{"formula": "amorphous phase of InGaZnO4 (3 K/ps quench)", "case": "Zn atom (neighbours O at 1.93, 1.99 and 2.00 Å; H at 1.66 Å; nearest metal Zn at 2.58 Å; 1.66 Å from the defect) at an O vacancy holding one H (charge -1; as H on metal; the missing O was bonded to 1 In, 1 Ga and 1 Zn; nearest metals In at 1.7 Å, Ga at 1.8 Å, Zn at 2.1 Å, Zn at 2.8 Å and Ga at 3.1 Å)", "xc": "LAK on r2SCAN geometries", "remark": "such values missed their lab check; a learned potential made the glass; metals trap two of the electrons, and in HSE06 such forms are almost never as stable as charge +1", "⁶⁷Zn NMR quadrupolar coupling parameter C_Q [MHz]": 15.0, "asymmetry parameter η of the electric field gradient tensor": 0.49}
{"formula": "gas-phase protolysis Cu(acac)2 + HCl → Cu(acac)Cl + Hacac", "case": "Hacac: acetylacetone (enol), acac: acetylacetonate", "xc": "ωB97M-V//ωB97X-D3(BJ)", "remark": "this method missed its lab check on transition metals' reaction enthalpies", "ΔH_rxn at 298 K [kJ mol⁻¹]": 17.8, "ΔG_rxn (100 °C, 1 bar) [kJ mol⁻¹]": -2.5, "ΔG_rxn (200 °C, 1 bar) [kJ mol⁻¹]": -8.0, "ΔG_rxn (300 °C, 1 bar) [kJ mol⁻¹]": -13.4, "ΔG_rxn (400 °C, 1 bar) [kJ mol⁻¹]": -18.7}